Computed values

* CdIn4As4Se [R3m]: r²SCAN+rVV10 shear modulus 25.4 GPa, Young's modulus E 66.5 GPa, ν 0.31, crystallographic density Dx 5.60 g cm⁻³, bulk modulus −V(∂P/∂V) 58.6 GPa, universal elastic anisotropy index 0.79
* BaAg2SnF8 [P2/m]: r2SCAN shear modulus 13.6 GPa, Young's modulus E 36.9 GPa, ν 0.35, crystallographic density Dx 5.38 g cm⁻³, bulk modulus −V(∂P/∂V) 34.7 GPa, universal elastic anisotropy index 2.4
* Ru2MnSc3 [#123]: r2SCAN shear modulus 57.0 GPa, Young's modulus E 146 GPa, ν 0.28, crystallographic density Dx 6.23 g cm⁻³, bulk modulus −V(∂P/∂V) 109 GPa, universal elastic anisotropy index 0.15
* Al2TeO6 [#150]: r2SCAN shear modulus 130 GPa, Young's modulus E 324 GPa, ν 0.25, crystallographic density Dx 5.33 g cm⁻³, bulk modulus −V(∂P/∂V) 210 GPa, universal elastic anisotropy index 0.08
* HfFe2Ba3O9 [#164]: r²SCAN+U shear modulus 91.8 GPa, Young's modulus E 229 GPa, ν 0.25, crystallographic density Dx 7.16 g cm⁻³, bulk modulus −V(∂P/∂V) 151 GPa, universal elastic anisotropy index 0.22
* IrTe2S6 [#12]: r²SCAN+rVV10 shear modulus 14.8 GPa, Young's modulus E 38.8 GPa, ν 0.31, crystallographic density Dx 5.18 g cm⁻³, bulk modulus −V(∂P/∂V) 27.4 GPa, universal elastic anisotropy index 3.3
* V3FeMg2O11 [#2]: r²SCAN+U shear modulus 45.3 GPa, Young's modulus E 121 GPa, ν 0.34, crystallographic density Dx 3.49 g cm⁻³, bulk modulus −V(∂P/∂V) 124 GPa, universal elastic anisotropy index 0.53
* La2CoCu3 [Pmm2]: r2SCAN shear modulus 11.6 GPa, Young's modulus E 33.0 GPa, ν 0.42, crystallographic density Dx 7.13 g cm⁻³, bulk modulus −V(∂P/∂V) 69.0 GPa, universal elastic anisotropy index 5.5